RPBE//r2SCAN+rVV10 predicts that the reaction InMe2* → InMe* + Me* (further dissociation; following InMe3 → InMe2* + Me*; the grafted In is bonded to two O of the surface) on bare monoclinic HfO2(-111) (1.31 nm² cell) (remark: not checked against measurements) has a reaction energy of 1.34 eV. LAK on r2SCAN geometries predicts that an O atom (neighbours Ga at 1.81 Å (which has 4 O), Ga at 1.92 Å (5 O), Ga at 2.09 Å (4 O); 2.53 Å from the defect) at an O vacancy with one H 3.0 Å away (charge -1; as H on metal; the missing O was bonded to 3 Ga; the metals nearest to the vacant site are Ga at 1.0 Å, Ga at 1.8 Å, Ga at 2.5 Å, Ga at 3.0 Å and Ga at 3.2 Å) in am-Ga₂O₃ (remark: such values missed their lab check; a learned potential made the glass; metals trap two of the electrons; includes a lasting rearrangement of the glass) has a quadrupole coupling C_Q of ¹⁷O of -4.04 MHz and a field-gradient asymmetry η of 0.63.